DFT-HSE06 predicts that Hf1 Mo1 Pt1 Ti1 (I4/mmm) has an average volume per atom of 16.8 Å³/atom. HSE12s predicts that Ag2 Au1 Cu3 In3 Y3 (Imm2) has an average volume per atom of 20.0 Å³/atom. BEEF-vdW predicts that N2 Sc3 Sn2 Ti1 (P3m1) has an average volume per atom of 16.5 Å³/atom. MACE-MPA-0 (machine-learned potential) predicts that Au4 La1 Pd6 Sr1 (Immm) has an average volume per atom of 20.1 Å³/atom. PET-OMat-S (machine-learned potential) gives Ti3Zn2Ga (P4/mmm) an average volume per atom of 15.6 Å³/atom. vdW-DF3-opt2 predicts that Ba2Ir2RhAuB4 (C222) has an average volume per atom of 17.5 Å³/atom. rVV10 gives Li2RuCl6 (R-3) an average volume per atom of 20.7 Å³/atom. DFT (LDA) gives Al4 As3 In2 N3 (P3m1) an average volume per atom of 17.4 Å³/atom. DFT-PBEsol gives Cu2 La1 Mg2 (I4/mmm) an average volume per atom of 20.5 Å³/atom. Stillinger-Weber (force field) gives Cd5 Se6 Zn1 (P31m) an average volume per atom of 26.8 Å³/atom. vdW-DF3-opt1 gives Ir2 Zn1 Zr1 (P4/mmm) (under biaxial strain of +1.5% in the (110) plane) an average volume per atom of 15.6 Å³/atom. BLYP gives SnGe7Pb4 (P3m1) an average volume per atom of 33.7 Å³/atom. DFT-r2SCAN gives Ge3 Si1 (P-4m2) (pressurized to 2 GPa) an average volume per atom of 21.5 Å³/atom. GFN1-xTB (tight binding) predicts that InGaN2 (P3m1) has an average volume per atom of 15.0 Å³/atom. N12 gives Cd3 Hg2 S4 Te1 (Imm2) an average volume per atom of 26.9 Å³/atom. PET-MAD-S 1.6 (machine-learned potential) gives Rh6 Ta1 V1 (P4/mmm) an average volume per atom of 13.9 Å³/atom.